compound & symmetry & system & functional & remark & result \\
\hline
pristine TiN(100) & - & reaction [C2F3O2]* + Ru(EtCp)2 → EtCp* + [C2F3O2]Ru(EtCp)* (Ru(EtCp)2 = bis(ethylcyclopentadienyl)ruthenium) at a full inhibitor layer of CF3COOH (bound by CF3COOH → C2O2F3* + ½ H2; 5.6 per nm²), 1.78 nm² supercell & optB88-vdW//r2SCAN+rVV10 & not checked against measurements; from a constrained structure, not a true saddle & apparent activation energy relative to the separated reactants 6.88 eV; barrier height measured from the adsorbed state 7.91 eV \\
NH$_{2}$- and NH-covered beta-phase Si$_{3}$N$_{4}$(0001) (6.0 and 6.0 per nm², respectively) & - & surface N atom (bonded to H and Si, and to Hf of the adsorbate; accepting an H bond from N; 0.1 Å above the adsorbate-free surface's top heavy atom) beside the adsorbed product of the step N-Hf(NH2)(NEtMe)2* + NH3 → N-Hf(NH2)2(NEtMe)* + HNEtMe (earlier: Hf(NEtMe)4 binds at N-H and loses NEtMe as HNEtMe, then NH3 replaces the grafted group's NEtMe with NH2, releasing HNEtMe), surface coverage 0.67 nm⁻² & r2SCAN+rVV10 & the product may have lower forms & N–H bond length 1.01 Å; N–Si bond length 1.70 Å; nitrogen–hafnium bond distance to the adsorbate 2.12 Å; accepted H-bond length (H···acceptor, N donor) 2.26 Å \\
reaction RhCp(CO)2* + H* → Rh(CO)2* + CpH* on Rh(111) precovered with 5.1 H per nm² & - & surface cell area 1.57 nm² & RPBE//rev-vdW-DF2 & only an estimate, as no saddle converged & energy barrier measured from the isolated adsorbed reactants 2.44 eV \\
adlayer of Cp on Si-terminated NbSi$_{2}$(10$\bar{1}$2) & - & surface cell area 1.53 nm² & r2SCAN+rVV10//rev-vdW-DF2 & not checked against measurements & average formation energy per adsorbate with respect to CH$_{4}$ and H$_{2}$ gases, 0.7 adsorbates/nm² 5.72 eV; average formation energy per adsorbate with respect to CH$_{4}$ and H$_{2}$ gases, 1.3 adsorbates/nm² 5.79 eV; average formation energy per adsorbate with respect to CH$_{4}$ and H$_{2}$ gases, 2.0 adsorbates/nm² 5.89 eV; average formation energy per adsorbate with respect to CH$_{4}$ and H$_{2}$ gases, 2.6 adsorbates/nm² 6.03 eV; average formation energy per adsorbate with respect to CH$_{4}$ and H$_{2}$ gases, 3.3 adsorbates/nm² 6.08 eV; average formation energy per adsorbate with respect to CH$_{4}$ and H$_{2}$ gases, 3.9 adsorbates/nm² 6.21 eV \\
oxygen interstitial in a-InGaZnO$_{4}$ & - & at a site where it rests at charge 0 as a peroxide ion, with O bonded to Ga at 2.00 Å, Zn at 2.28 Å, and O bonded to Ga at 1.93 Å, Zn at 2.14 Å, In at 2.43 Å, Fermi level at the conduction band minimum, against ½O2 & r²SCAN & a learned potential made the glass; not checked against measurements, and a related check on crystals missed; one site in one model; includes a lasting rearrangement of the glass & formation energy of the defect in the -2 charge state -0.82 eV \\
HCO* → CH* + O* on the Al-terminated RuAl(100) surface & - & - & rev-vdW-DF2 & this method missed its lab check & activation barrier relative to the adsorbed reactant 0.47 eV \\
the reaction CH3O* → HCHO* + H* on Si-terminated TaSi2(10-12) & - & - & harmonic transition-state theory on RPBE//rev-vdW-DF2 & - & log10(k$_{f}$/s⁻¹) at 200 °C -3.2; log10(k$_{f}$/s⁻¹) at 300 °C -0.5; log10(k$_{f}$/s⁻¹) at 400 °C 1.5 \\
amorphous In-Zn oxide (In:Zn = 1:5) & - & Zn atom (bonded to 4 O; 2.87 Å from the defect) at interstitial H (charge +1; as a hydroxyl; nearest metals Zn at 2.3 Å, Zn at 2.4 Å, Zn at 2.4 Å, Zn at 2.5 Å and Zn at 2.9 Å) & r²SCAN & not checked against measurements; a learned potential made the glass; includes a lasting rearrangement of the glass; without the cell's charged background, about 0.2 eV higher per unit of positive charge; with the core hole its sign may differ & initial-state zinc 1s core-electron binding energy minus its mean value in the film without defects 0.01 eV; ΔE$_{B}$(Zn 1s, initial state) with respect to the same site in the defect-free cell 0.05 eV \\
Mo(CH$_{2}$CHCH$_{2}$)(a) → Mo(CH$_{2}$CCH$_{2}$)(a) + H(a) on the Mo(111) facet & - & - & RPBE//rev-vdW-DF2 & - & activation barrier relative to the adsorbed reactant 1.00 eV \\
the aqueous cleavage of the P-O bond of PO(OH)2-OPO(OH)2 (a cluster model of phosphosilicate glass) by HF2⁻ & - & 3 further explicit waters, etchant at 1 mol/L, associative path & ωB97M-V/C-PCM//B3LYP-D4 & this method missed its lab check; the change with temperature is unreliable & log10 of the per-bond transition state theory rate in s⁻¹ at 80 °C in 1 M etchant 1.0 \\
free pair of neutral ruthenium and lead atoms & - & lowest electronic state found, relative to the separated-atom limit & scalar-relativistic MP2 & not checked against measurements; lacks spin-orbit coupling, which matters here; far from CCSD(T), as second order isn't enough & interatomic potential energy U(r) at r = 1.8 Å 5.660 eV; interatomic potential energy U(r) at r = 2 Å -0.727 eV \\
MoCl$_{3}$* dissociation to MoCl$_{2}$* and Cl* on Mo/Si-terminated t-MoSi$_{2}$(110) & - & - & harmonic transition-state theory on optB88-vdW//rev-vdW-DF2 & the same calculation in rev-vdW-DF2 missed its lab check on barriers; no saddle, and the path may rise further & log10(k$_{f}$/s⁻¹) at 200 °C 11.8; log10(k$_{f}$/s⁻¹) at 300 °C 11.9; log10(k$_{f}$/s⁻¹) at 400 °C 11.9; log10 of the site-normalized backward rate constant in s⁻¹ at unit coverages, 300 °C 11.4 \\
YNiGa & Pnma & r2SCAN-relaxed structure, b < a < c & GGA-PBEsol & - & ballistic-limit conductance per cross-sectional area, current crossing the (001) plane 0.375 ×10¹⁵ S/m²; ballistic-limit conductance per cross-sectional area, current crossing the (100) plane 0.478 ×10¹⁵ S/m²; ballistic-limit conductance per cross-sectional area, current crossing the (010) plane 0.534 ×10¹⁵ S/m²; ballistic-limit conductance per cross-sectional area, current crossing the (110) plane 0.535 ×10¹⁵ S/m²; ballistic-limit conductance per cross-sectional area, current crossing the (101) plane 0.446 ×10¹⁵ S/m²; ballistic-limit conductance per cross-sectional area, current crossing the (011) plane 0.502 ×10¹⁵ S/m² \\
the gas-phase ligand exchange WCl6 + SiH3N(CH3)2 → W(N(CH3)2)Cl5 + SiH3Cl & - & - & PW6B95-D3(BJ)//ωB97X-D3(BJ) & not checked against measurements; part of the path wasn't followed, so the barrier may be higher & enthalpy of activation at 298 K (singlet pathway, from separated reactants) 79.8 kJ mol⁻¹ \\
the asymmetric 27.8° grain boundary (2 -8 7)/(-10 4 1) (Σ13) in fluorite AuAl2 & - & - & r2SCAN + Landauer transport & this method missed its lab check on pure metals' clean boundaries; may depend on the cell's size & resistance–area product (RA) 1.02 fΩ m²; R̄ (incident from (2 $\bar{8}$ 7) grain) 42.3 %; R̄ (incident from ($\bar{1}$0 4 1) grain) 43.6 %; G/A (Landauer) 0.4189 ×10¹⁵ S/m² \\
the reaction CH2C(CH2)CH2O* → CH2C(CH2)CHO* + H* on Ru(0001) & - & - & optB88-vdW//rev-vdW-DF2 & not checked against measurements & reaction energy E$_{rxn}$, non-interacting separate adsorbates -0.42 eV \\